Computed values

RPBE predicts that manganese on the Co sublattice at the Σ11 (113)[11̄0] symmetric tilt grain boundary in fluorite CoSi₂ (1.07 solute atoms per nm²) (remark: not checked against measurements) has a segregation energy at the most favorable site relative to the corresponding bulk CoSi₂ site, negative if segregating of -0.99 eV.